crystal & symmetry & case & functional & remark & result \\
\hline
GaAs & - & Ta_Ga defect, minimum-energy configuration at every charge state & r²SCAN & - & relaxation volume in charge state 0 7.9 Å3; formation energy sensitivity to equibiaxial tensile strain in the (001) plane for the defect with charge 0, ∂E_form/∂ε -41 meV/%; strain coefficient of the formation energy for uniaxial stress along [110], tension positive, charge state q = 0 -20 meV/% \\
clean (111) surface of platinum & - & surface Pt atom (bonded to 9 Pt, and to Cl of the adsorbate; level with the adsorbate-free surface's top heavy atom; one of 6 alike) beside the adsorbed product of the step SiH2Cl* → SiH2* + Cl* (earlier: SiH2Cl2 dissociates at its bond to Cl), adsorbed at an areal density of 0.94/nm² & r²SCAN ΔSCF on r²SCAN+rVV10 geometries & its lab check passed, but had no case like this; the program warned about the relaxation's electronic state; the product may have lower forms & Pt 4f7/2 core-level binding energy relative to E_F (calibrated against one experimental peak) 70.97 eV; platinum 4f7/2 core-electron binding energy shift (ΔCEBE) from the same level in the substrate -0.09 eV; ΔBE_initial(Pt 4f7/2) vs. substrate peak -0.19 eV; final-state term of ΔE_B(Pt 4f7/2) relative to the substrate peak 0.10 eV \\
indium gallium oxide (amorphous, 3 In per 1 Ga) & - & O atom (neighbours In at 2.13 Å (which has 5 O), In at 2.17 Å (6 O), In at 2.33 Å (4 O), In at 2.33 Å (6 O); 2.11 Å from the defect) at an O vacancy holding one H (charge -1; as H on metal; the missing O was bonded to 3 In and 1 Ga; nearest metals In at 1.9 Å, In at 2.0 Å, Ga at 2.1 Å, In at 2.7 Å and Ga at 3.7 Å) & LAK on r²SCAN geometries & such values missed their lab check; a learned potential made the glass; it may ionize in a larger cell; metals trap two of the electrons, and in HSE06 such forms are almost never as stable as charge +1; the sign means little, as η is near 1 & ¹⁷O quadrupole coupling constant (C_Q) 1.59 MHz; asymmetry parameter η of the electric field gradient tensor 0.89 \\
ordered AlSb0.125As0.875 & F-43m & Cl_Sb defect, ordered alloy & DD-RSH-CAM & a charge may not be stable; unreliable, as a larger cell changes the relaxation energy greatly & Franck–Condon relaxation energy on hole trapping by the +1 charge state 0.34 eV; average phonon energy for hole capture in charge state +1 28 meV \\
reaction Mo(CH2CHCH2)Cp(CO)2* + H* → Mo(CH2CHCH2)(CO)2* + CpH* on Mo(321) & - & - & harmonic transition-state theory on r²SCAN+rVV10//rev-vdW-DF2 & the same calculation in rev-vdW-DF2 missed its lab check on barriers; an adsorbate's ring lies on the surface, and has nearly left its metal; the barrier may be far too high, as the path may not begin at the reactant's lowest pose; only an estimate, as no saddle converged & common logarithm of the rate constant of the forward reaction in s⁻¹ per site, at 200 °C and unit coverages -1.0; common logarithm of the rate constant of the forward reaction in s⁻¹ per site, at 300 °C and unit coverages 1.5; common logarithm of the rate constant of the forward reaction in s⁻¹ per site, at 400 °C and unit coverages 3.3 \\
a-InGaZnO (In:Ga:Zn = 2:1:1) & - & In atom (neighbours O at 2.09, 2.12, 2.17 and 2.25 Å; H at 1.79 Å; nearest metal Ga at 2.90 Å; 1.79 Å from the defect) at an O vacancy holding one H (charge -1; as H on metal; the missing O was bonded to 1 In, 2 Ga and 1 Zn; nearest metals Ga at 1.6 Å, Ga at 1.6 Å, Zn at 2.1 Å, In at 2.1 Å and In at 3.7 Å) & LAK on r²SCAN geometries & such values missed their lab check, which had only other elements; a learned potential made the glass; it may ionize in a larger cell; metals trap two of the electrons, and in HSE06 such forms are almost never as stable as charge +1 & ¹¹⁵In quadrupolar coupling constant C_Q -243 MHz; asymmetry parameter η of the electric field gradient tensor 0.86 \\
a-InGaZnO (In:Ga:Zn = 3:1:1) & - & O atom (bonded to 4 In; to 3 In without the defect; 2.61 Å from the defect) at interstitial H (charge -1; as H on metal; nearest metals Ga at 1.8 Å, In at 1.9 Å, Zn at 3.0 Å, In at 3.4 Å and In at 3.4 Å) & r²SCAN & such values missed their lab check; a learned potential made the glass; usually not the lowest form at this charge; the sign means little, as η is near 1 & ¹⁷O quadrupole coupling constant (C_Q) -2.96 MHz; asymmetry parameter η of the electric field gradient tensor 0.95 \\
subsurface B interstitial at the Al-terminated θ-CuAl2(001) surface & - & 1.4 B/nm², most stable site at a depth of 2.15–5 Å & BEEF-vdW on rescaled rev-vdW-DF2 geometries & the same calculation in rev-vdW-DF2 missed its lab check on pure metals & ΔE_abs for BH3(g) → B(abs) + 3/2 H2(g) (negative if exothermic) 0.19 eV; energy relative to adsorbed B 0.20 eV \\
NbN & P-6m2 & La on Nb's site, rich limits set by the pure elements or spontaneous vacancies, ignoring other compounds & PBEsol on r²SCAN geometries & not checked against measurements & La impurity formation energy in the Nb-rich limit, referenced to bulk La 3.87 eV; La impurity formation energy in the N-rich limit, referenced to bulk La 1.21 eV \\
amorphous SiO2 with a surface OH concentration of 4.1 × 10¹⁴ cm⁻² & - & etch step (*O)Si(OH)3 + H2O(g) + H2O(g) → *OH + H2O(g) + Si(OH)4(g) (H2O breaking the last Si-O back bond, with a second H2O as the proton's relay; once the site has reacted with 2 H2O), Si site with initial Si-O bond lengths of 1.62, 1.63, 1.63 and 1.63 Å, cleavage of the 1.63 Å bond, 1.45 nm² surface cell & r²SCAN+rVV10 & one patch of a glass that a learned potential made; one site of one small amorphous model; the saddle may be that of another motion; the surface is metastable, as it has a lower form; charges from the smooth valence density & net atomic charge of the reacting Si in the TS from Bader analysis 3.22 e \\
amorphous In-Zn oxide (In:Zn = 1:1) & - & In atom (bonded to 6 O; 3.71 Å from the defect) at interstitial H (charge -1; as H on metal; nearest metals Zn at 1.7 Å, In at 1.9 Å, Zn at 2.9 Å, Zn at 3.3 Å and Zn at 3.4 Å) & r²SCAN & not checked against measurements; a learned potential made the glass; usually not the lowest form at this charge; includes a lasting rearrangement of the glass; without the cell's charged background, about 0.2 eV higher per unit of positive charge; with the core hole its sign may differ & In 1s binding energy shift without final-state effects, relative to the In average in the defect-free film -0.01 eV; In 1s binding energy shift in the initial-state approximation, relative to the same atom without the defect 0.19 eV \\
hexagonal La2O3 & - & N_O-V_La associate, charge +2, at a 4-fold site of O, C1 symmetry, local vibrational mode: the highest of 3, mainly a stretch of O-N & r²SCAN & - & KE(defect N)/KE(mode) 0.52; mode kinetic energy fraction on O at 1.25 Å from the defect's N 0.39; mode kinetic energy fraction on O at 1.27 Å from the defect's N 0.09; tilt of the defect N atom's oscillation direction away from the c-axis 76 deg \\
zincblende Si0.5Ge0.5 & - & Zn_i defect, an ordered alloy, charge +1, spin 1/2, about Td symmetry, nucleus: Ge with 4 Si at 2.40 to 2.41 Å, 4.9 Å from the atom with the most spin, mean of 4 alike & r²SCAN on HSE06 geometries & the isotropic part lacks core polarization & a_iso(⁷³Ge) -28.0 MHz; ⁷³Ge dipolar hyperfine constant T (A∥ = a_iso + 2T) -2.00 MHz \\
amorphous In-Ga-Zn oxide (In:Ga:Zn = 3:2:1) & - & O atom (bonded to 1 In, 1 Ga and 1 Zn; to 1 In, 1 Ga and 2 Zn without the defect; 3.68 Å from the defect) at interstitial H (charge +1; as a hydroxyl; nearest metals Ga at 2.5 Å, In at 2.6 Å, Ga at 2.6 Å, In at 2.7 Å and In at 2.8 Å) & r²SCAN & such values missed their lab check; a learned potential made the glass & ¹⁷O quadrupole coupling constant (C_Q) 4.40 MHz; asymmetry parameter η of the electric field gradient tensor 0.72 \\
a-InGaZnO (In:Ga:Zn = 10:1:1) & - & O atom (bonded to 4 In; 2.96 Å from the defect) at interstitial H (charge +1; as a hydroxyl; nearest metals Zn at 2.5 Å, In at 2.8 Å, In at 2.9 Å, In at 2.9 Å and In at 3.0 Å) & r²SCAN & not checked against measurements; a learned potential made the glass; without the cell's charged background, about 0.2 eV higher per unit of positive charge; with the core hole its sign may differ & O 1s binding energy shift without final-state effects, relative to the O average in the defect-free film 0.30 eV; O 1s binding energy shift in the initial-state approximation, relative to the same atom without the defect 0.20 eV \\
the reaction Cu(P(CH3)3)(acac)* → Cu(acac)* + P(CH3)3* on Al/Cu-terminated η2-CuAl(001) (axes b < c < a) & - & acac: acetylacetonate & r²SCAN+rVV10//rev-vdW-DF2 & the same calculation in rev-vdW-DF2 missed its lab check & activation energy (E_a) relative to the adsorbed reactant state 0.80 eV; E_TS relative to the gas-phase reactant -2.80 eV \\